{"compound": "HgZnLa2", "space_group": "Fm-3m", "method": "revPBE", "remark": "doubtful: it includes the strain energy of another functional's geometry", "energy of mixing from LaZn and LaHg in the Pm-3m structure [meV/atom]": 6.726}